With HSE, we obtain for monoclinic Be2Sn2P3Sb [C2, #5] a computed direct band gap of 1.126 eV.
With r²SCAN, we obtain for tetragonal AgHg2InTe4 [I-42m, #121] (remark: without LO-TO splitting) a highest Γ-point phonon frequency of 161 cm⁻¹.
Calculations on orthorhombic YScSi2 [Amm2, #38] with GGA-PBEsol yield a formation enthalpy of -0.89 eV per atom.
With HSE12s, we obtain for tetragonal MgZn4S5 [I-4, #82] a computed band gap Eg of 3.75 eV.
With PET-OMat-S (machine-learned potential), we obtain for orthorhombic GaIn4As4N [Imm2, #44] (remark: doubtful: the cell and its end members may not have kept one structure) a mixing enthalpy with respect to Imm2 GaIn4N5 and Imm2 GaIn4As5 of 128.1 meV per atom.
Calculations on tetragonal CaY2InS [P4/mmm, #123] with r²SCAN yield an incompressibility of 59 GPa.
Calculations on hexagonal CsY2TlTe4 [P-6m2, #187] with HSE yield a computed band gap Eg of 1.71 eV.
With rSCAN, we obtain for trigonal TaNbCN [P-3m1, #164] (on the lattice of TaMoCN) a DOS near EF (about ±0.2 eV) of 0.473 states/eV per atom.
Calculations on triclinic PCl2Br [P1, #1] with TASK yield a computed band gap Eg of 3.09 eV.
With TM, we obtain for orthorhombic Y2Ag2Ga [Cmmm, #65] a computed band gap Eg of 0.00 eV.
Calculations on ZrTi3N4O2 [Cm] with r²SCAN (remark: doubtful) yield a CBM effective mass of 0.78 m0.
Calculations on Na2Fe2OS2 [I4/mmm] with HSE yield a magnetic moment per atom of 1.14 μB/atom.
With r²SCAN, we obtain for orthorhombic Sc3GeSe2 [Immm, #71] a longest Se–neighbour distance in the first coordination sphere of 2.808 angstrom.
With RS-DDH, we obtain for monoclinic KSeO2H [P21/m, #11] a computed band gap Eg of 5.16 eV.
With rVV10, we obtain for InAl4N2As3 [I-4m2] a DOS near EF (about ±0.2 eV) of 0.127 states/eV per atom.
With HISS, we obtain for monoclinic In3GaAsPSb2 [Cm, #8] (-0.5% biaxial strain in the (001) plane) a computed direct band gap of 0.526 eV, a strain energy Es of 0.448 meV per atom and a ⟨σ∥⟩ (tension positive) of -0.519 GPa.
With GGA-PBEsol, we obtain for tetragonal GaAl2P2Sb [I-4m2, #119] (+3% biaxial strain in the (001) plane) a lowest zone-centre optic mode frequency (negative when imaginary) of 73.75 cm⁻¹, an isotropic average of the lattice thermal conductivity tensor at room temperature of 22.72 W m⁻¹ K⁻¹, a κL perpendicular to c at room temperature of 27.07 W m⁻¹ K⁻¹ and an average lattice thermal conductivity of the isotopically pure crystal at room temperature of 23.30 W m⁻¹ K⁻¹.
Calculations on cubic HfZrMn4 [F-43m, #216] (+1% uniaxial strain along [110]) with GGA-PBEsol (remark: without LO-TO splitting) yield a highest Γ-point phonon frequency of 329 cm⁻¹.
With GW (G0W0@r2SCAN), we obtain for HfZrRh2As2 [R3m] (on the lattice of HfZrRh2Sb2) a computed direct band gap of 0.498 eV.
With r2SCAN+D3(BJ), we obtain for tetragonal Na2RaSiS4 [I-42m, #121] a computed direct band gap of 3.445 eV.
With GFN1-xTB (tight binding), we obtain for orthorhombic Al6PAs5 [C222, #21] (+1.5% biaxial strain in the (001) plane, other dimensions held) a strain energy Es of 4.280 meV per atom and a ⟨σ∥⟩ (tension positive) of 2.042 GPa.
With GGA-PBEsol, we obtain for cubic TaRuCoCu [F-43m, #216] an average volume per atom of 13.1 Å³ per atom.
Calculations on Mg2ScPd3 [P4/mmm] (+3% uniaxial strain along [110]) with r²SCAN (remark: without LO-TO splitting) yield a highest Γ-point phonon frequency of 313 cm⁻¹.
With HISS, we obtain for cubic YNi4Cu [F-43m, #216] an incompressibility of 151 GPa.